With r²SCAN, we obtain for CaIn2Ge (space group P4/mmm) an elastic constant (C11) of 82.7 GPa, an elastic constant (C12) of 38.5 GPa, an elastic constant (C13) of 32.9 GPa, an elastic constant (C33) of 74.7 GPa, an elastic constant (C44) of 21.8 GPa and an elastic constant (C66) of 28.4 GPa.